Computed values

PdNiSi in P31m, zinc dopant on a silicon site (next to 6 Ni and 3 Pd), 1/9 substitution by r²SCAN -> ΔE_sub 1.8 eV
InGa5As6 in P3m1, Ge substituting for Ga (site 2 of 5), 1 in 20 by PET-OMat-S+D3(BJ) (machine-learned potential) -> ΔE_sub 1.0 eV